{"formula": "AsHgI3Zn2", "sg": "Pm", "case": "+1.6% equibiaxial strain in (010)", "xc": "GGA-PBEsol", "cell volume per atom [A^3/atom]": 34.3}
{"formula": "SSeSn", "sg": "I41md", "case": "uniaxial strain ∥ [110]: +1.5%", "xc": "r²SCAN", "avg. transverse strain ε_T [%]": -0.445}